First-principles data

With r2SCAN+rVV10, we obtain for monoclinic Y6InAs2Te3 [C2/m] a density of states at the Fermi level with spin-orbit coupling of 0.31 per eV per atom. With r2SCAN, we obtain for Eu7Au3 [P63mc] a density of states at the Fermi level with spin-orbit coupling of 1.14 per eV per atom. Calculations on tetragonal Sc5Ga2Bi [I4/mcm] with r2SCAN yield a density of states at the Fermi level with spin-orbit coupling of 0.85 per eV per atom. Calculations on tetragonal HfPt5Sb [P4/mmm] with r2SCAN yield a density of states at the Fermi level with spin-orbit coupling of 0.47 per eV per atom. With r2SCAN, we obtain for rhombohedral Pt2AlSn4 [R-3m] a density of states at the Fermi level with spin-orbit coupling of 0.23 per eV per atom. With r2SCAN, we obtain for orthorhombic Mg6Pt2In [Immm] a density of states at the Fermi level with spin-orbit coupling of 0.41 per eV per atom. Calculations on hexagonal Zr4SnC3 [P63/mmc] with r2SCAN yield a density of states at the Fermi level with spin-orbit coupling of 0.29 per eV per atom. Calculations on trigonal InTiTe2 [P-3m1] with r2SCAN+rVV10 yield a density of states at the Fermi level with spin-orbit coupling of 0.37 per eV per atom. Calculations on FePd12Sb3 [P4/mmm] with r2SCAN yield a density of states at the Fermi level with spin-orbit coupling of 0.45 per eV per atom. With r2SCAN, we obtain for monoclinic La4Mg3Ir2 [P2/m] a density of states at the Fermi level with spin-orbit coupling of 0.65 per eV per atom and a cohesive energy per atom with spin-orbit coupling (SOC) of 4.16 eV atom⁻¹. Calculations on monoclinic Y4PTeS2 [P2/m] with r2SCAN yield a density of states at the Fermi level with spin-orbit coupling of 0.36 per eV per atom. Calculations on tetragonal Ba2Zn4Al3Sn [P-4m2] with r2SCAN yield a density of states at the Fermi level with spin-orbit coupling of 0.40 per eV per atom.